Computed values

r²SCAN predicts that trigonal tungsten trioxide (WO3) (P31m) has a net magnetic moment of 0.00 μB per atom. r²SCAN gives LuAP perovskite a net magnetic moment of 0.00 μB per atom. r²SCAN predicts that Hg3O2Cl2 (I213) has a net magnetic moment of 0.00 μB per atom. r2SCAN+rVV10 predicts that orthorhombic Cs2Cu2TiTe4 (C222) has a net magnetic moment of 0.00 μB per atom. HSE06 predicts that rhombohedral Ca5O(O2)4 (R-3m) has a net magnetic moment of 0.00 μB per atom. r2SCAN+rVV10 gives NaAgRe2O8 (I-4) a net magnetic moment of 0.00 μB per atom. r2SCAN+rVV10 predicts that SrGeAs2 (I-42d) has a net magnetic moment of 0.00 μB per atom. r²SCAN predicts that rocksalt vanadium carbide has a net magnetic moment of 0.00 μB per atom. r2SCAN+rVV10 gives orthorhombic TaNbN2Cl2 (Pmm2) a net magnetic moment of 0.00 μB per atom. r²SCAN predicts that tetragonal RaAuH2 (P4/mbm) has a net magnetic moment of 0.00 μB per atom. rev-vdW-DF2 gives alpha-lithium magnesium nitride (F-43m) a net magnetic moment of 0.00 μB per atom. rev-vdW-DF2 predicts that HfBH (R-3m) has a net magnetic moment of 0.00 μB per atom. r²SCAN gives monoclinic SrHg2Sn2 (C2/m) a net magnetic moment of 0.00 μB per atom. r²SCAN predicts that tetragonal SrPt3P (P4mm) has a net magnetic moment of 0.00 μB per atom. r²SCAN gives Nb4Fe4Si7 (I4/mmm) a net magnetic moment of 0.00 μB per atom. r²SCAN predicts that SrMgSbAs (P4/nmm) has a net magnetic moment of 0.00 μB per atom.